DFT results

* amorphous In-Zn oxide (In:Zn = 1:2), O atom (bonded to 2 In and 2 Zn; 2.67 Å from the defect) at an O vacancy holding one H (charge -1; as H on metal; the missing O was bonded to 1 In and 2 Zn; nearest metals Zn at 1.8 Å, Zn at 2.0 Å, In at 2.2 Å, In at 3.2 Å and Zn at 3.3 Å): LAK on r2SCAN geometries (remark: such values missed their lab check; a learned potential made the glass; it may ionize in a larger cell; metals trap two of the electrons, and in HSE06 such forms are almost never as stable as charge +1) ¹⁷O quadrupolar coupling constant C_Q 2.00 MHz
* gaseous ZrCl3(NHtBu)⁻, doublet, anion of: (tert-butylamido)trichlorozirconium: ωB97X-D3(BJ) energy of zero-point vibrations 3.829 eV
* gas-phase reaction Sn(NMe2)3(OH) → Sn(NMe2)3 + OH: ωB97M-V//PBE0-D3(BJ) (remark: not checked against measurements) bond dissociation enthalpy at 298 K 364.5 kJ mol⁻¹, ΔG_rxn at 298 K and 1 bar 323 kJ mol⁻¹, ΔG_rxn at 500 K and 1 bar 293 kJ mol⁻¹, ΔG_rxn at 700 K and 1 bar 264 kJ mol⁻¹
* first transition state in the aqueous cleavage of the Si-Si bond of SiH2-SiH2 in the ring SiH2(SiH2)4 (a cluster model of amorphous silicon) by F⁻, 3 further explicit waters, etchant at 1 mol/L, associative path; at this point: Si-F forms: ωB97M-V/SMD//B3LYP-D4 Wiberg index of the scissile Si–Si bond to the leaving group 0.98, intrinsic atomic orbital (IAO) charge on the Si center 0.40 e, leaving Si atom charge (IAO) 0.19 e, forming-bond Si–F Wiberg index 0.17
* gas-phase dissociative ionization e⁻ + SnH2(vinyl) → SnH(vinyl) + H⁺ + 2 e⁻: CCSD(T)//ωB97X-D3(BJ) (remark: not checked against measurements) thermochemical onset at 0 K 15.51 eV
* wurtzite BeO [P63mc], As on O's site, in the growth that favours it most, with chemical potentials relative to the elements of -0.3 eV for As and -5.85 eV for O: r2SCAN with HSE06 band edges (remark: an unsure finite-size correction; not converged with the cell's size; not checked against measurements) defect formation energy at the valence band maximum (q = +5) -6.13 eV
* near-interfacial H_i defect in an a-Al2O3/a-InGa3Zn2O8 stack, 5.5 Å into the amorphous InGa3Zn2O8 from interface 2, bonded to 1 O at charge +1, bonded to 2 Ga at charge -1: HSE06 hybrid DFT (remark: one site in one model; a metastable level; this method missed its lab check; includes rebonding) optical (vertical) transition level ε_opt(0→-1) with respect to the valence band maximum of amorphous InGa3Zn2O8 3.60 eV, reorganization energy in the final charge state, q = 0 → -1 2.04 eV, optical (vertical) transition level ε_opt(-1→0) with respect to the valence band maximum of amorphous InGa3Zn2O8 0.25 eV, reorganization energy in the final charge state, q = -1 → 0 1.31 eV, configuration coordinate displacement ΔQ for the 0/-1 transition 12.3 amu^½ Å
* AlH2(CH3)* dissociation to AlH2* + CH3* on RuAl(100)-Al: RPBE//rev-vdW-DF2 activation energy from the adsorbed reactant 1.25 eV, energy of the activated complex relative to the reactant in the gas phase -0.67 eV
* atomic boron occupying a subsurface interstice of aluminum/nickel-terminated NiAl(110), 1.4 B atoms/nm², most stable site up to 2.15 Å deep: rev-vdW-DF2 maximum host-atom displacement 1.18 Å, elastic strain energy stored in the host lattice 1.44 eV
* osmium [#194], free-standing [2-1-10] NW (diameter 0.81 nm), 10 atoms per repeat: r2SCAN meta-GGA (remark: magnetic here, unlike the bulk, perhaps spuriously; functionals differ widely on its moments; its moments gain little, and may vanish with more k-points) max. site magnetic moment 0.43 μ_B, minimum local magnetic moment (negative if antiparallel to the largest) -0.05 μ_B, net magnetic moment per 10-atom cell (sum of atomic moments) 0.96 μ_B
* gas-phase reaction MnCp(CO)2(NCMe) → MnCp(CO)2 + MeCN, NCMe: acetonitrile: a collision-limit estimate on PBE0-D3(BJ) (remark: not checked against measurements; a ground state's spin is unsure) common logarithm of an upper bound on the high-pressure-limit rate constant in s⁻¹ at 200 °C 7.2, common logarithm of an upper bound on the high-pressure-limit rate constant in s⁻¹ at 300 °C 9.3, common logarithm of an upper bound on the high-pressure-limit rate constant in s⁻¹ at 400 °C 10.7
* gaseous WCl5(OMe2): PBE0-D3(BJ) shortest W-Cl bond length (center to ligand) 2.250 Å, r_max(W–Cl), central atom to ligand 2.304 Å, R(W-O), central atom-ligand 2.190 Å, IAO partial charge of the central W atom 1.30 e, central-atom W charge from Bader charge analysis 2.42 e